Simulation summary

With r2SCAN meta-GGA, we obtain for substitutional In on the Si site at the C core of the basal 90° Shockley partial dislocation in SiC (#186) (4H polytype, Burgers vector 1/3⟨1-100⟩, line along ⟨11-20⟩, glide plane (0001), core structure: glide set, with the double-period reconstruction, one defect per 12.3 Å of line) (remark: this method missed its lab check in Si) a binding energy to the dislocation (positive = attractive) at a Fermi level 0.48 eV above the VBM of 1.17 eV and a binding energy to the dislocation (positive = attractive) at a Fermi level 2.4 eV above the VBM of 1.17 eV.

With r2SCAN meta-GGA, we obtain for Cr_Ga substitutional defect at a 90° Shockley partial with As core in GaAs (#216) (Burgers vector 1/6⟨112⟩, line along ⟨110⟩, glide plane (111), core structure: glide set, with the double-period reconstruction, one defect per 16.0 Å of line) (remark: this method missed its lab check in Si; includes the potential of a charged line, which depends on the cell) a binding energy to the dislocation (positive = attractive) at a Fermi level 0.2 eV above the VBM of 0.80 eV and a binding energy to the dislocation (positive = attractive) at a Fermi level 0.82 eV above the VBM of 1.40 eV.

Calculations on Mo on W's site at the 1/2⟨111⟩ edge dislocation in W (Im-3m) (Burgers vector 1/2⟨111⟩, line along ⟨112⟩, glide plane (110), one defect per 7.7 Å of line) with r²SCAN on PBEsol geometries (remark: this method missed its lab check) yield a binding energy to the dislocation (positive = attractive) of 0.12 eV.

Calculations on Au on Si's site at the Lomer edge dislocation in Si (Fd-3m) (Burgers vector 1/2⟨110⟩, line along ⟨110⟩, glide plane (001), core structure: 5/7 ring, one defect per 15.4 Å of line) with HSE06 on r²SCAN geometries (remark: the same calculation in r2SCAN missed its lab check; the crystal between the cell's cores is strongly sheared) yield a binding energy to the dislocation (positive = attractive) at a Fermi level 0.23 eV above the VBM of 1.17 eV and a binding energy to the dislocation (positive = attractive) at a Fermi level 0.93 eV above the VBM of 1.41 eV.

With HSE06 on r²SCAN geometries, we obtain for interstitial cobalt atom at a pure-edge Lomer dislocation in Ge (#227) (Burgers vector 1/2⟨110⟩, line along ⟨110⟩, glide plane (001), core structure: 5/7 ring, one defect per 16.1 Å of line) (remark: the same calculation in r2SCAN missed its lab check in Si; an electronic state is unsure; the crystal between the cell's cores is strongly sheared) a binding energy to the dislocation (positive = attractive) at a Fermi level 0.05 eV above the VBM of 0.11 eV and a binding energy to the dislocation (positive = attractive) at a Fermi level 0.14 eV above the VBM of 0.11 eV.

With HSE06 on r²SCAN geometries, we obtain for interstitial Li at the threading screw (c-type) dislocation in GaN (P63mc) (Burgers vector [0001], line along [0001], lowest core structure found, one defect per 10.4 Å of line) (remark: the same calculation in r2SCAN missed its lab check in Si) a binding energy to the dislocation (positive = attractive) at a Fermi level 1.36 eV above the VBM of 1.02 eV and a binding energy to the dislocation (positive = attractive) at a Fermi level 3.07 eV above the VBM of 2.72 eV.

Calculations on S on an interstitial site at the 90° (edge) 1/2⟨111⟩ dislocation in Mo (#229) (Burgers vector 1/2⟨111⟩, line along ⟨112⟩, glide plane (110), one defect per 7.7 Å of line) with DFT (PBEsol) (remark: the same calculation in r2SCAN missed its lab check in other metals) yield a binding energy to the dislocation (positive = attractive) of 4.68 eV.

Calculations on Cu-site Ti impurity at the 60° dislocation (b = 1/2⟨110⟩) in Cu (#225) (Burgers vector 1/2⟨110⟩, line along ⟨110⟩, glide plane (111), one defect per 7.6 Å of line) with RPBE on PBEsol geometries (remark: the same calculation in r2SCAN missed its lab check) yield a binding energy to the dislocation (positive = attractive) of 0.15 eV.

Calculations on substitutional Ni (Rh site) at the 1/2⟨110⟩ dislocation of edge character in Rh (#225) (Burgers vector 1/2⟨110⟩, line along ⟨112⟩, glide plane (111), one defect per 9.3 Å of line) with DFT (PBEsol) (remark: the same calculation in r2SCAN missed its lab check in other metals) yield a binding energy to the dislocation (positive = attractive) of 0.39 eV.

Calculations on substitutional Bi (Al site) at the 1/2⟨110⟩ dislocation of edge character in Al (#225) (Burgers vector 1/2⟨110⟩, line along ⟨112⟩, glide plane (111), one defect per 9.8 Å of line) with r²SCAN on PBEsol geometries (remark: this method missed its lab check) yield a binding energy to the dislocation (positive = attractive) of 1.03 eV.

Calculations on substitutional Ru (Ir site) at the 1/2⟨110⟩ dislocation of edge character in Ir (#225) (Burgers vector 1/2⟨110⟩, line along ⟨112⟩, glide plane (111), one defect per 9.4 Å of line) with r²SCAN on PBEsol geometries (remark: this method missed its lab check in other metals) yield a binding energy to the dislocation (positive = attractive) of 0.08 eV.